DFT results

Compound, Symmetry, Case, Method, Remark, Substitution energy E_sub [eV]
ZrCo₃B₂, R3̄m, "point defect W(Zr) (site 1 of 2), 1 in every 6 substituted", HSE06, -, 1.5
P2Se, P21/m, "Pb substituting for P (next to 3 P), 1 in 16", vdW-DF, doubtful: it includes the strain energy of another functional's geometry, 0.4
TiTa₂WN₄, P3m1, "point defect Nb(Ta) (site 1 of 2), 1 in every 8 substituted", rMS-RPBEl, doubtful: it includes the strain energy of another functional's geometry, -0.1
body-centered cubic Nb, -, "point defect Mn(Nb), 1 in every 54 substituted", PET-OMat-S (machine-learned potential), -, 0.2
La₄Ni₃Pb₄, R3, "point defect Sr(La) (7-fold site), 1 in every 12 substituted", r2SCAN+SOC, doubtful: it includes the strain energy of another functional's geometry, 0.3
Co₂MoSi₃, R3m, "point defect Al(Si) (site 1 of 3), 1 in every 12 substituted", mBEEF, doubtful: it includes the strain energy of another functional's geometry, 0.4
Sr₃Cu₉Al₂, C2/m, "point defect Ni(Cu) (4-fold site), 1 in every 18 substituted", PBEsol, -, -0.1
Ca₂MnI₆, -, "point defect S(I) in a sheet, 1 in every 24 substituted", r2SCAN, -, 1.4
Ba₂Se₃, I4₁md, "point defect As(Se) (5-fold site), 1 in every 18 substituted", HSE06, -, 1.6
Zr₃AlC₂ MAX phase, P6₃/mmc, "point defect In(Al), 1 in every 6 substituted", r2SCAN+D3(BJ)+SOC, -, -0.4
CdHg₄Se₃Te₂, C2, "point defect Cl(Se) (site 1 of 3), 1 in every 9 substituted", LDA, doubtful: it includes the strain energy of another functional's geometry, -0.1
rhombohedral BiAlO3, R3c, "Pt substituting for Al, 1 in 8", PBEsol, -, 8.8
chalcopyrite MgSiP2, I-42d, "Rh substituting for Si, 1 in 10", HSE06, doubtful: it includes the strain energy of another functional's geometry, 1.6
ilmenite CdSnO₃, -, "point defect Hf(Sn), 1 in every 8 substituted", r2SCAN, doubtful, -5.4
wurtzite BP, -, "point defect Li(B), 1 in every 24 substituted", HSE06, doubtful: it includes the strain energy of another functional's geometry, 4.4
BaSrAg2Te2F2, P4mm, "S substituting for F, 1 in 8", PET-MAD-S 1.6 (machine-learned potential), -, 4.7
Ti₃B₂, P4/mbm, "point defect Zr(Ti) (12-fold site), 1 in every 18 substituted", MS1, doubtful: it includes the strain energy of another functional's geometry, 0.9
Pt₅SnSb, P4/mmm, "point defect Bi(Sb), 1 in every 4 substituted", LAK, doubtful: it includes the strain energy of another functional's geometry, 1.4
Pd₃AuBi₂Sb₆, R3̄, "point defect Sn(Bi), 1 in every 8 substituted", r2SCAN+SOC, doubtful: it includes the strain energy of another functional's geometry, -0.2
TiAl₅, C2/m, "point defect In(Al) (site 1 of 3), 1 in every 30 substituted", LDA, doubtful: it includes the strain energy of another functional's geometry, 0.7
Sc₂Pd, Fd3̄m, "point defect Ag(Pd), 1 in every 8 substituted", r2SCAN, -, 1.4
Y₈Sb₃Te₄, C2/m, "point defect Bi(Sb) (site 1 of 2), 1 in every 6 substituted", PET-OMAD-S (machine-learned potential), -, 0.6
La2NiGeO6, C2/m, "Al substituting for Ge, 1 in 4", PBEsol, not the ground state, -2.8
Ba₂Sr₃Ga₅Sn, P6̄m2, "point defect Sb(Sn), 1 in every 4 substituted", r2SCAN, doubtful, -0.9
HfMn, Fd3̄m, "point defect Zr(Hf), 1 in every 12 substituted", PBEsol, doubtful, 0.1
TaCu₂Al, P4mm, "point defect Cd(Al), 1 in every 8 substituted", PBEsol, -, 1.3
Sr₂Ru₂As₂N, C2/m, "point defect P(As), 1 in every 8 substituted", r2SCAN+SOC, doubtful: it includes the strain energy of another functional's geometry, -0.4
In₅Ga₃Te₂Se₆, P1, "point defect Cl(Se) (site 3 of 6), 1 in every 12 substituted", r2SCAN+D3(BJ), -, 0.7
In4HgSeTe2, P2/m, "Sb substituting for Hg, 1 in 4", r2SCAN+SOC, -, -0.1
2H-MoTe2, P63/mmc, "Ti substituting for Mo, 1 in 8", r2SCAN+rVV10, -, -0.6
Ti₃Ge, I4/mmm, "point defect Al(Ge), 1 in every 9 substituted", r2SCAN, -, 0.6
Sc₇NiCl₁₂, R3̄, "point defect Ca(Sc) (next to 6 Cl), 1 in every 14 substituted", HSE06, -, -1.4